Q: What does r²SCAN+rVV10 give for Hg₅At₂ (space group C2/m, No. 12)?
A: The effective mass of electrons is 0.14 m0.

Task: estimate the r²SCAN+rVV10 result for RbErSeS (space group R3m, No. 160).
Answer: effective mass of electrons 0.51 m0

Q: What does DFT-r2SCAN give for wurtzite boron nitride?
A: The effective mass of electrons is 0.41 m0.

Q: What does DFT-r2SCAN give for Na₃Sr₂TaO₆ (space group C2/m, No. 12)?
A: The effective mass of electrons is 0.54 m0.

Q: What does r²SCAN+U+rVV10 give for TlAgFe₂Cl₈ (space group R3̄, No. 148)?
A: The effective mass of electrons is 18.00 m0.

Task: estimate the r²SCAN+rVV10 result for Hg₂SeBrCl (space group C2/m, No. 12).
Answer: effective mass of electrons 0.30 m0

Q: What does DFT-r2SCAN give for Ca₄GaNbO₈ (space group P2₁/c, No. 14)?
A: The effective mass of electrons is 5.40 m0.

Task: estimate the r²SCAN+rVV10 result for C14H14Cl4O (space group P-1).
Answer: effective mass of electrons 5.80 m0

Task: estimate the r²SCAN+U result for BeMoF₅ (space group C2/c, No. 15).
Answer: effective mass of electrons 1.70 m0

Task: estimate the r²SCAN+U result for RbSrUO₄ (space group I4mm, No. 107).
Answer: effective mass of electrons 3.50 m0

Q: What does DFT-r2SCAN give for CsPb₂GaF₈ (space group P1̄, No. 2)?
A: The effective mass of electrons is 0.69 m0.

Q: What does r²SCAN+rVV10 give for CdInAlCl₆ (space group P312, No. 149)?
A: The effective mass of electrons is 0.67 m0.

Q: What does DFT-r2SCAN give for AcAlNpO₆ (space group P312, No. 149)?
A: The effective mass of electrons is 11.00 m0.

Q: What does r²SCAN+rVV10 give for Li₂In₂GeSe₆ (space group Cc, No. 9)?
A: The effective mass of electrons is 0.35 m0.

Q: What does DFT-r2SCAN give for elpasolite-type K₂NaGaF₆ (space group Fm3̄m, No. 225)?
A: The effective mass of electrons is 0.56 m0.

Q: What does DFT-r2SCAN give for Na4B2O5 (space group C2/c)?
A: The effective mass of electrons is 0.54 m0.

Task: estimate the r²SCAN+rVV10 result for RbLiGa2Cl8 (space group R-3).
Answer: effective mass of electrons 0.64 m0

Q: What does r²SCAN+rVV10 give for Sr₂YGaTe₅ (space group Cmc2₁, No. 36)?
A: The effective mass of electrons is 0.26 m0.

Q: What does DFT-r2SCAN give for TlCd₂InF₈ (space group P2/m, No. 10)?
A: The effective mass of electrons is 0.77 m0.

Task: estimate the DFT-r2SCAN result for double perovskite barium holmium niobate.
Answer: effective mass of electrons 0.76 m0

Q: What does r²SCAN+rVV10 give for CsHoBeS₃ (space group Cmcm, No. 63)?
A: The effective mass of electrons is 0.61 m0.

Task: estimate the DFT-r2SCAN result for Ca₂AcSbO₆ (space group Pc, No. 7).
Answer: effective mass of electrons 0.47 m0

Task: estimate the r²SCAN+U result for RbMn(PO₄)₂ (space group P1̄, No. 2).
Answer: effective mass of electrons 3.00 m0

Q: What does DFT-r2SCAN give for La₈Cu₇O₁₉ (space group C2/c, No. 15)?
A: The effective mass of electrons is 6.10 m0.

Q: What does DFT-r2SCAN give for Ag₂CuAlF₆ (space group C2/m, No. 12)?
A: The effective mass of electrons is 1.00 m0.

Task: estimate the r²SCAN+rVV10 result for Sr3CrP3 (space group Cmce).
Answer: effective mass of electrons 2.00 m0

Q: What does r²SCAN+rVV10 give for La₂SeS₂ (space group P3̄m1, No. 164)?
A: The effective mass of electrons is 0.78 m0.

Q: What does r²SCAN+rVV10 give for C26H24CoN2O12 (space group P-1)?
A: The effective mass of electrons is 7.90 m0.

Q: What does DFT-r2SCAN give for Cd2ScTaO6 (space group P21/c)?
A: The effective mass of electrons is 0.39 m0.

Task: estimate the r²SCAN+rVV10 result for RbCuCdS₂ (space group Cmme, No. 67).
Answer: effective mass of electrons 0.42 m0

Task: estimate the DFT-r2SCAN result for AgRhS₂ (space group R3m, No. 160).
Answer: effective mass of electrons 0.31 m0

Task: estimate the DFT-r2SCAN result for CdPuF₆ (space group Fm3̄m, No. 225).
Answer: effective mass of electrons 6.20 m0